Computed values

With PET-OMat-S (machine-learned potential), we obtain for Hf2ZrCN2 [P3m1, trigonal] a formation energy of -1.58 eV/atom. Calculations on CaH2 (calcium hydride) [Fm-3m, cubic] with r²SCAN+D3(BJ) yield a longitudinal speed of sound in a polycrystal of 7.118 km/s, a transverse speed of sound in a polycrystal of 4.346 km/s and an elastic Debye temperature of 607.8 K. Calculations on ZnPbHg2S2Te2 [P3m1, trigonal] (3 + 3 superlattice) with PBE+D3 (remark: doubtful: it includes the strain energy of another functional's geometry) yield a formation energy of -0.30 eV/atom. With r²SCAN, we obtain for AlSbO3 [Pm-3m, cubic] a hole mass (harmonic mean over directions) of 0.309 m_e. Calculations on Zr2S3Te [C2] with r²SCAN yield a calculated band gap of 1.50 eV. With GGA-PBE, we obtain for PbTiN2 [Ima2, orthorhombic] (remark: doubtful: it includes the strain energy of another functional's geometry) a formation energy of -0.75 eV/atom. Calculations on CuAgIn2S4 [P-4m2, tetragonal] (1 + 1 superlattice) with GGA-PBEsol yield a volume of 22.2 Å³/atom. With HSE, we obtain for Cu2AlInO4 [P3m1, trigonal] (1 + 1 superlattice) a magnetic moment of 0.14 μB/atom. With HSEsol, we obtain for a freestanding sheet of CoBr2 (cobalt dibromide) (two layers, parallel, Br over Br) (remark: doubtful: the run may have ended in a false, metastable or unconverged electronic or spin state) an electron affinity of 4.08 eV. Calculations on Mg2Zn2S3Se [Cm, monoclinic] (4 + 4 superlattice) with GLLB-SC (remark: doubtful) yield a hole mass (harmonic mean over directions) of 0.665 m_e. With GGA-PBE, we obtain for Cs2HgPbF6 [P4/mmm, tetragonal] (2 + 2 superlattice) a volume of 22.0 Å³/atom. With MACE-MPA-0 (machine-learned potential), we obtain for HfTaNb2C4 [P-6m2] (1 + 1 superlattice) a volume of 13.4 Å³/atom. Calculations on a freestanding sheet of MgI2 (magnesium iodide) (two layers, parallel, I over a deeper I) with HSE yield an electron affinity of 2.45 eV. Calculations on Hf2CN [C2/m] with GGA-PBEsol yield a calculated band gap of 0.00 eV. Calculations on PdPtGeSi [Pm, monoclinic] (1 + 1 superlattice) with r²SCAN yield a volume of 15.7 Å³/atom. With SevenNet-l3i5 (machine-learned potential), we obtain for HfV2TiSi8 [Amm2, orthorhombic] a bulk modulus of 159 GPa. Calculations on In3GaTe2Se2 [P3m1, trigonal] with r²SCAN+D3(BJ) yield a formation energy of -0.50 eV/atom. Calculations on Ga2AlBN2As2 [Pm, monoclinic] (1 + 1 superlattice) with GGA-PBE yield a density of states within about 0.4 eV of the Fermi level of 0.095 states/eV per atom. With PET-OMAD-S (machine-learned potential), we obtain for ordered Mo0.5W0.5O3 [P4mm, tetragonal] (1 + 1 superlattice) a volume of 13.9 Å³/atom. Calculations on Y2TaNbO8 [P2, monoclinic] (1 + 1 superlattice) with MACE-MPA-0 (machine-learned potential) yield a volume of 12.7 Å³/atom. Calculations on Ta4NbVN6 [P-6, hexagonal] (2 + 2 superlattice) with GGA-PBEsol yield a formation energy of -1.34 eV/atom. With PBEsol+D3, we obtain for Al3Ga3P4As2 [Cm, monoclinic] (2 + 2 superlattice) a volume of 21.0 Å³/atom. With GGA-PBEsol, we obtain for Cd3STeSe [Pmm2] (2 + 2 superlattice) a mean distance from Te to its 4 nearest neighbours of 2.785 Å. Calculations on a freestanding sheet of PbHgTe2 (two layers, parallel, Te over Hg) with DFT-LDA yield an ionization potential of 5.40 eV. Calculations on a freestanding sheet of ordered In0.5Ga0.5Te with vdW-DF-cx (remark: doubtful) yield an electron affinity of 3.76 eV. Calculations on a freestanding sheet of GeSb2Te4 (GST124) (two layers, turned 180°, Te over Sb) with GGA-PBE (remark: doubtful) yield an electron affinity of 3.90 eV. Calculations on a freestanding sheet of TiSSe (two layers, parallel, Se over Ti) with vdW-DF-cx (remark: doubtful) yield a work function of 5.57 eV. Calculations on Sc2TaNbRu2Fe2 [Pma2] (2 + 2 superlattice) with SevenNet-l3i5 (machine-learned potential) yield a bulk modulus of 144 GPa. With HSE06+D3(BJ), we obtain for a sheet of SnS2 (two layers, turned 180°, S over a deeper S) a calculated band gap of 2.29 eV. With SCAN, we obtain for ordered PdGe0.5Si0.5 [Pmn21, orthorhombic] a density of states within about 0.4 eV of the Fermi level of 0.264 states/eV per atom. Calculations on a freestanding sheet of ZrSSe (two layers, parallel, Se over Zr) with GGA-PBE yield a calculated smallest direct gap of 0.998 eV. Calculations on a freestanding sheet of CoI2 (cobalt diiodide) (two layers, turned 180°, I over a deeper I) with r²SCAN yield a magnetic moment of 1.00 μB/atom.